Computed values

Task: estimate the HSE06 (partly with r2SCAN force constants) + T-matrix and Boltzmann transport result for the point defect Li_In in zinc-blende indium monophosphide in F-43m (-2 charge state, excluding phonon scattering by free carriers) (remark: the same calculation in r2SCAN missed its lab check on dopants that give free carriers; the defect's scattering is probably a little low; the change in the bonds probably reaches beyond the atoms calculated).
Answer: critical defect concentration for a 10% drop in κL at 300 K 2.9e+18 cm⁻³ and critical defect concentration for a 50% drop in κL at 300 K 3.9e+19 cm⁻³

Task: estimate the PBEsol (partly with r2SCAN force constants) + T-matrix and Boltzmann transport result for a vacant O lattice site in IGZO in R3m (ordered configuration, O site (1 Ga, 3 Zn neighbors), charge state q = 0, isotropic average) (remark: the same calculation in r2SCAN missed its lab check; the real, disordered material conducts heat much less well; a lower structure may have been missed; this charge state may not be the stable one).
Answer: critical defect concentration for a 10% drop in κL at 300 K 2.1e+19 cm⁻³ and critical defect concentration for a 50% drop in κL at 300 K 5.2e+20 cm⁻³